DFT results

rhombohedral Dy₂Fe₁₄Al₃ in R3̄m; r2SCAN+DMFT at 600 K with a fixed double counting (remark: 4f levels left out); visible light transmittance of a 10 nm metal film (DMFT) 22 %; paramagnetic gap from the DMFT optics calculation 0.0 eV; ∫σ_DMFT(ω)dω/∫σ_band(ω)dω for ħω below 0.5 eV 90 %; α_DMFT(λ = 5000 nm) 25.8 per μm; DMFT reflectance at 5000 nm 82 %; share of incident solar energy absorbed by a flat surface in DMFT 35.2 %